DFT results

Compound, Space group, Case, Theory, Average nearest-neighbor distance ⟨d_NN⟩ [Å], z_max − z_min of the slab's atomic positions [Å], Closest atom–atom distance [Å]
K2S2O5, P21/m, "(010) surface, 6.1 Å film", HSE06 hybrid DFT, 1.733, 5.282, 1.455
ZrS2, Fd-3m, "(001) surface, 12.9 Å film", HSE06 hybrid DFT, 2.502, 10.81, 2.439